Calculated properties

InGaZnO₄ (amorphous, low density, 5.53 g/cm³), Ga atom (bonded to 4 O at 1.78 to 1.92 Å), defect-free, melt-quenched sample 4 / r2SCAN with semicore states (remark: such values missed their lab check; a learned potential made the glass) / ⁷¹Ga QCC (C_Q) -28.9 MHz